Simulation summary

* rhombohedral HfZrVSe6 [#146], at the lattice parameters of HfZrVS6: HSE06+D3(BJ) largest local spin magnetic moment μ_spin 1.704 μ_B
* tetragonal Ca2IrZnC [#123]: HSE electronic density of states near the Fermi level (within about 0.2 eV) 0.301 states/eV per atom
* CeCuHf2N4 [Cmcm], +0.8% biaxial strain in the (001) plane: HSE magnetic moment per atom 0.11 μ_B/atom
* tetragonal AuGaS2 [#122]: PET-MAD-S 1.6+D3(BJ) (machine-learned potential) lowest optical phonon frequency at Γ (imaginary shown as negative) -47.83 cm-1
* cubic Pd7Pb [#225]: CHGNet 0.3.0 (machine-learned potential) volume 16.3 Å³ per atom
* Co7Ag [Fmm2], +3% biaxial strain in the (001) plane: r2SCAN-L calculated bandgap 0.00 eV
* Mn2AlB2 MAB phase [#65], +2% axial strain in the [001] direction: HISS (remark: doubtful: the cells may be in different spin or electronic states, so their differences needn't come from the stated change) magnetic moment per atom 1.17 μ_B/atom
* cubic UCo2In [#225]: r2SCAN+SOC (remark: doubtful) electronic density of states near the Fermi level (within about 0.2 eV) 0.943 states/eV per atom, largest local spin magnetic moment μ_spin 2.034 μ_B, largest magnitude of the atomic orbital moment μL 0.955 μ_B